DFT results

MoN [Pnma], dissolved Si, rich limits set by the pure elements or spontaneous vacancies, ignoring other compounds by RPBE on r2SCAN geometries (remark: not checked against measurements; the perfect host can distort, which makes this less sure; this route is in doubt) => equilibrium Ea for interstitial diffusion from the ground-state site, Mo-rich 5.82 eV, equilibrium Ea for interstitial diffusion from the ground-state site, N-rich 6.26 eV
Si-Si oxidation in the Si(SiH3)F2-SiH3 silicon cluster model by Cl2(aq), 3 extra explicit H2O, [etchant] = 1 M, multistep oxidation pathway by ωB97M-V/C-PCM//B3LYP-D4 (remark: this method missed its lab check; the change with temperature is unreliable) => log₁₀(k_TST/s⁻¹) per bond (80 °C, [etchant] = 1 M) -0.4
O diffusion into the Si-terminated (112) surface of tetragonal MoSi2, 1.2 × 10¹⁴ O atoms/cm², migration from the most favorable site no deeper than 2.15 Å to the most favorable one 2.15–4.3 Å deep by BEEF-vdW on rescaled rev-vdW-DF2 geometries (remark: not checked against measurements) => ZPE-uncorrected overall barrier 1.27 eV
amorphous form of InGaZnO4, In atom (with a share of the trapped electrons; neighbours O at 2.10, 2.24 and 2.30 Å; nearest metal In at 2.99 Å; 3.11 Å from the defect) at interstitial H (charge -1; as a hydroxyl; nearest metals Zn at 2.4 Å, Ga at 2.4 Å, Zn at 2.7 Å, In at 3.1 Å and In at 3.3 Å) by r2SCAN meta-GGA (remark: such values missed their lab check, which had only other elements; a learned potential made the glass; metals trap two of the electrons, and in HSE06 such forms are almost never as stable as charge +1; includes a lasting rearrangement of the glass) => C_Q (e²qQ/h) of ¹¹⁵In -272 MHz, EFG asymmetry parameter η 0.44